Li3BaSr2BiSb2 in Amm2 | r2SCAN+rVV10 | mean Bader effective charge QB of Li 0.87 e | mean Bader effective charge QB of Ba 1.22 e | mean Bader effective charge QB of Sr 1.37 e | mean Bader effective charge QB of Bi -2.28 e | mean Bader effective charge QB of Sb -2.14 e